Calculated properties

At the GGA-PBE level, hexagonal RbCrTe3 in P63/mmc, #194 shows a formation energy of -0.4 eV/atom.

At the r²SCAN level, tetragonal VW8 in I4/mmm, #139 shows a formation energy of 0.0 eV/atom.

According to r²SCAN, cubic PdSb (palladium antimonide) in P213, #198 has a formation energy of -0.2 eV/atom.

According to r²SCAN, hexagonal TaWOs3Ir3 in P63/mmc, #194 has a formation energy of -0.3 eV/atom.